DFT results

Ag2CdGeS4 in Pc
functional: HSE06 with spin-orbit coupling where it matters, averaged at 300 K, over all directions
average hole effective mass (HSE06): 1.43 m0

Sc17TiB36 in R-3m, (10-14) surface
functional: r2SCAN meta-GGA
E_vac − EF: 3.88 eV

ZrSn2O6 in P-31m
functional: HSE06 hybrid DFT
atomic volume: 12.1 Å3/atom

As4BeSi2Zn(102) slab in I-4
functional: r2SCAN meta-GGA
surface energy γ: 0.91 J/m²